| crystal | system | functional | remark | result |
|---|---|---|---|---|
| reaction Al(acac)(CH3)* → Al(acac)* + CH3* on Al/Sc-terminated Al3Sc(111) | acac: acetylacetonate | rev-vdW-DF2 | this method puts whole depositions too far uphill | ΔE of reaction with adsorbates at infinite separation 0.50 eV |
| freestanding (010)-oriented film of θ-phase Al$_{2}$O$_{3}$ (C2/m, 3 cation layers thick) | hkl relative to a 11.8 Å × 2.9 Å × 5.6 Å cell, unpassivated | r2SCAN+rVV10 | not checked against measurements; the film left that phase as it relaxed, and what it became depends on the search | mean QTAIM charge of the cations in cation plane 1 from the surface (top and bottom averaged) 2.49 e; mean QTAIM charge of the cations in cation plane 2 from the surface (top and bottom averaged) 2.50 e |
| amorphous InGaZnO4 of low density (5.53 g/cm³) | O atom (bonded to 1 In, 1 Ga and 2 Zn; 3.74 Å from the defect) at interstitial H (charge +1; as a hydroxyl; nearest metals Ga at 2.4 Å, In at 2.7 Å, Ga at 2.8 Å, Zn at 2.9 Å and Ga at 2.9 Å) | LAK on r2SCAN geometries | such values missed their lab check; a learned potential made the glass | NQCC C_Q for ¹⁷O 1.11 MHz |
| amorphous In-Zn mixed oxide with a molar In-to-Zn ratio of 1:3 | O atom (bonded to 4 Zn; 3.66 Å from the defect) at interstitial H (charge -1; as a hydroxyl; nearest metals Zn at 2.3 Å, Zn at 2.4 Å, Zn at 2.5 Å, Zn at 2.7 Å and Zn at 2.9 Å) | DFT (r2SCAN) | not checked against measurements; a learned potential made the glass; it may ionize in a larger cell; metals trap two of the electrons, and in HSE06 such forms are almost never as stable as charge +1; includes a lasting rearrangement of the glass; without the cell's charged background, about 0.2 eV higher per unit of positive charge; with the core hole its sign may differ | O 1s XPS binding energy shift (initial-state approximation) referenced to the mean of all O sites in the defect-free film -0.21 eV; initial-state O 1s core-level binding energy shift relative to the same atom in the defect-free structure 0.07 eV |